Formula & Space group & System & Method & Remark & Result \\
\hline
clean MgO(100) & - & one impact of a neutral 50 eV Ar atom, incident along the normal, aimed at a point 0.1 Å from the highest Mg atom, on a line that passes 0.10 Å from Mg at the top and 0.09 Å from O 2.1 Å below the top, slab at 0 K, depths below the host's highest atom, negative above it & r²SCAN molecular dynamics & one trajectory, not a mean & projectile depth in the 28 fs snapshot -0.76 angstrom; projectile depth in the 69.4 fs snapshot -0.81 angstrom; projectile depth in the 112.9 fs snapshot -2.07 angstrom; projectile depth in the 148.3 fs snapshot -3.40 angstrom; projectile depth in the 165.2 fs snapshot -4.07 angstrom; projectile depth in the 200.7 fs snapshot -5.44 angstrom \\
Ru (ruthenium) & P6$_{3}$/mmc, no. 194 & random substitution of ruthenium by antimony, 3.1 defects per 100 lattice sites & DFT (PBEsol) & - & volumetric mass density 12.6 g/cm3; relative volume difference from the pristine crystal with the same number of sites (uncertain by 0.5 percentage points or more) 1.4 % \\
a 3-atom Fe cluster on bare GaAs(110) & - & lowest heaped or upright form & r²SCAN+rVV10 & an atom lies within the surface & minimum Fe–Fe distance within the cluster 2.28 angstrom; distance to the nearest surface Ga atom 2.42 angstrom; q$_{B}$(cluster) 1.07 e; total Hirshfeld spin moment of the cluster 9.1 Bohr magnetons; cluster adhesion energy referenced to the unrelaxed gas-phase cluster in its supported shape (positive means bound) 5.39 eV \\
HfZrO$_{4}$ (HZO) & Pc, no. 7 & nitrogen replacing oxygen adjacent to lanthanum replacing hafnium (N$_{\mathrm{O}}$–La$_{\mathrm{Hf}}$), atomically ordered alloy, global-minimum geometry for each charge state q & DD-r²SCAN & the pair may not be bound; not checked against measurements & P$_{min}$ (q = -2, E$_{F}$ at VBM), lowest principal value of the elastic dipole tensor P$_{ij}$ (P > 0 for expansion) 19.2 eV; elastic dipole tensor, middle principal component, q = -2, E$_{F}$ at VBM, positive if the defect expands the lattice 27.4 eV; highest elastic dipole principal value for the defect with charge -2, Fermi level at the top of the valence band (expansion positive) 33.7 eV \\